First-principles data

Q: What does DFT (PBEsol) give for Cu1 Ti1 Zr2 (space group P4/mmm, no. 123) (+3% isotropic strain within the (100) plane)?
A: The lowest Γ-point phonon frequency excluding acoustic modes (imaginary reported as negative) is 105.7 cm^-1.

Task: estimate the DFT (PBEsol) result for Ca1 Ga2 Ge1 Pd1 (space group I4mm, no. 107).
Answer: volume per atom 18.8 Å^3/atom